{"formula": "elpasolite-type Cs2KBiBr6", "xc": "r²SCAN0", "theoretical lowest direct band-gap energy E_dir [eV]": 5.240}
{"formula": "NbPt2S4Se2", "sg": "C2/m", "xc": "rev-vdW-DF2", "V/N [Å3/atom]": 20.2}
{"formula": "Ge6SiO8", "sg": "F-43m", "xc": "SevenNet-0 (machine-learned potential)", "remark": "without LO-TO splitting", "highest phonon wavenumber at q = 0 (without LO–TO splitting) [cm-1]": 791}
{"formula": "Ca2Ti2SnO8", "sg": "C2/m", "case": "+1.5% uniaxial strain along [001]", "xc": "MACE-MPA-0+D3(BJ) (machine-learned potential)", "E(ε) − E(0) [meV/atom]": 1.558, "uniaxial stress (tension positive) [GPa]": 2.571}
{"formula": "zincblende CaAs", "xc": "PBEsol", "enthalpy of formation [eV/atom]": -0.19}
{"formula": "L12 VPd3", "xc": "PBEsol+DMFT", "largest persistent d-electron local moment in the paramagnet [μB]": 1.716, "maximum instantaneous local moment of a d shell [μB]": 2.437, "quasiparticle mass enhancement factor m*/m_b": 2.555}
{"formula": "TiCrPd4", "sg": "C2/m", "xc": "MACE-MPA-0 (machine-learned potential)", "remark": "not the ground state", "lowest zone-centre optic mode frequency (negative when imaginary) [cm-1]": 81.94}
{"formula": "Fe5Pt2", "sg": "C2/m", "xc": "EAM (force field)", "bulk modulus B_0 [GPa]": 238}
{"formula": "CaRh2S6", "sg": "P-31m", "xc": "r2SCAN", "mass density [g/cm^3]": 4.199, "mean nearest-neighbour distance [Å]": 2.414, "unit-cell edge length a [Å]": 6.446, "c-axis length [Å]": 4.817, "mean bond length between the Ca site and its 6 nearest neighbours [Å]": 2.763}
{"formula": "Pt6AlIn", "sg": "P4/mmm", "case": "P4/mmm order with 33% unlike pairs", "xc": "SG4", "average DOS within approximately ±0.4 eV of the Fermi level [states/eV per atom]": 0.617, "configurational energy (Fm-3m ordering taken as zero) [meV/atom]": -22.34}
{"formula": "Ti2PtSiGe", "sg": "Immm", "xc": "r2SCAN", "enthalpy of formation [eV/atom]": -0.83}
{"formula": "Sr2TeI2", "sg": "R-3m", "xc": "rev-vdW-DF2", "lowest zone-centre optic mode frequency (negative when imaginary) [cm-1]": 45.20}
{"formula": "InZrSc5Sn", "sg": "Amm2", "xc": "r2SCAN", "average DOS within approximately ±0.2 eV of the Fermi level [states/eV per atom]": 1.509}
{"formula": "Zn4N", "sg": "Pm-3m", "xc": "PBEsol", "mass density [g/cm^3]": 6.623, "mean nearest-neighbour distance [Å]": 2.222, "unit-cell edge length a [Å]": 4.103, "average distance from the Zn site to the atoms in its nearest-neighbour shell [Å]": 2.618}
{"formula": "PtNi3S6", "sg": "R3", "xc": "rVV10", "enthalpy of formation [eV/atom]": -0.39}
{"formula": "FeRh4In5", "sg": "P4/mmm", "case": "on the lattice of FeCo4In5", "xc": "PBEsol", "mean nearest-neighbour distance [Å]": 2.664, "mean bond length between the Rh site and its 8 nearest neighbours [Å]": 2.694}